Simulation summary

| Crystal | Space group | System | Functional | Surface formation energy [J/m2] |
|---|---|---|---|---|
| Zr3TiN4 | Cmmm | (010) surface | r2SCAN | 1.55 |